* 3C-SiC (F-43m), Ge on Si's site, neutral, 1e20 defects/cm³, 300 K, relaxation-time approximation: HSE06 (partly with r²SCAN force constants) + T-matrix and Boltzmann transport (remark: the same calculation in r2SCAN missed its lab check; may not be converged in the phonon mesh) frequency below which phonons contribute 50% of κL 3.0 THz, phonon mean free path at 50% cumulative thermal conductivity 960 nm
* c-elemental silicon, Ar_i, neutral defects, 1 × 10²⁰ cm⁻³, 300 K, RTA: r²SCAN + T-matrix and Boltzmann transport (remark: this method missed its lab check) frequency below which phonons contribute 50% of κL 1.5 THz, phonon mean free path at 50% cumulative thermal conductivity 1900 nm
* zinc-blende indium monophosphide, Nb_In, charge state +2, free-carrier scattering neglected, defect concentration 1 × 10²⁰ cm⁻³, T = 300 K, RTA: r²SCAN + T-matrix and Boltzmann transport (remark: this method missed its lab check on dopants that give free carriers; the defect's scattering is probably a little low) frequency below which phonons contribute 50% of κL 1.1 THz, phonon mean free path at 50% cumulative thermal conductivity 410 nm
* zinc-blende gallium monoarsenide, Ni_i, neutral defects, 1 × 10²⁰ cm⁻³, 300 K, RTA: r²SCAN + T-matrix and Boltzmann transport (remark: this method missed its lab check) frequency below which phonons contribute 50% of κL 1.4 THz, phonon mean free path at 50% cumulative thermal conductivity 240 nm
* argutite (germanium oxide), S_O, neutral defects, 1 × 10²⁰ cm⁻³, 300 K, RTA: PBEsol (partly with r²SCAN force constants) + T-matrix and Boltzmann transport (remark: the same calculation in r2SCAN missed its lab check) frequency below which phonons contribute 50% of κL 3.6 THz, phonon mean free path at 50% cumulative thermal conductivity 55 nm
* wurtzite beryllium monoxide, H_O, q = -1, H relaxed off-site to a vacancy–interstitial-like geometry, no electron–phonon scattering, defect density 1e20 cm⁻³, T = 300 K, relaxation time approximation: HSE06 (partly with r²SCAN force constants) + T-matrix and Boltzmann transport (remark: the same calculation in r2SCAN missed its lab check on dopants that give free carriers; the defect's scattering is probably a little low) frequency below which phonons contribute 50% of κL 7.4 THz, phonon mean free path at 50% cumulative thermal conductivity 49 nm
* alpha-aluminium oxide (R-3c, no. 167), C_O, charge state -2, free-carrier scattering neglected, defect concentration 1 × 10²⁰ cm⁻³, T = 300 K, RTA: r²SCAN + T-matrix and Boltzmann transport (remark: this method missed its lab check on dopants that give free carriers; the defect's scattering is probably a little low; the change in the bonds probably reaches beyond the atoms calculated) frequency below which phonons contribute 50% of κL 4.4 THz, phonon mean free path at 50% cumulative thermal conductivity 66 nm
* diamond (carbon), Y_C, charge state -1, free-carrier scattering neglected, defect concentration 1 × 10²⁰ cm⁻³, T = 300 K, RTA: HSE06 (partly with r²SCAN force constants) + T-matrix and Boltzmann transport (remark: the same calculation in r2SCAN missed its lab check on dopants that give free carriers; from a small supercell, whose images affect the defect strongly) frequency below which phonons contribute 50% of κL 11 THz, phonon mean free path at 50% cumulative thermal conductivity 150 nm
* MgO (Fm-3m), Bi on Mg's site, charge +1, no free-carrier scattering, 1e20 defects/cm³, 300 K, relaxation-time approximation: HSE06 (partly with r²SCAN force constants) + T-matrix and Boltzmann transport (remark: the same calculation in r2SCAN missed its lab check on dopants that give free carriers; the defect's scattering is probably a little low) frequency below which phonons contribute 50% of κL 6.6 THz, phonon mean free path at 50% cumulative thermal conductivity 18 nm
* ZnInGaO4 (R3m), B on Zn's site, ordered model, charge +1, no free-carrier scattering, 1e20 defects/cm³, 300 K, relaxation-time approximation: r²SCAN + T-matrix and Boltzmann transport (remark: this method missed its lab check on dopants that give free carriers; the defect's scattering is probably a little low; the real, disordered material conducts heat much less well) frequency below which phonons contribute 50% of κL 1.3 THz, phonon mean free path at 50% cumulative thermal conductivity 280 nm
* w-aluminium nitride, O_N, charge state +1, free-carrier scattering neglected, defect concentration 1 × 10²⁰ cm⁻³, T = 300 K, RTA: PBEsol (partly with r²SCAN force constants) + T-matrix and Boltzmann transport (remark: the same calculation in r2SCAN missed its lab check on dopants that give free carriers; the defect's scattering is probably a little low) frequency below which phonons contribute 50% of κL 4.7 THz, phonon mean free path at 50% cumulative thermal conductivity 310 nm
* cubic aluminium arsenide, La_Al, neutral defects, 1 × 10²⁰ cm⁻³, 300 K, RTA: HSE06 (partly with r²SCAN force constants) + T-matrix and Boltzmann transport (remark: the same calculation in r2SCAN missed its lab check; from a small supercell, whose images affect the defect strongly) frequency below which phonons contribute 50% of κL 2.9 THz, phonon mean free path at 50% cumulative thermal conductivity 62 nm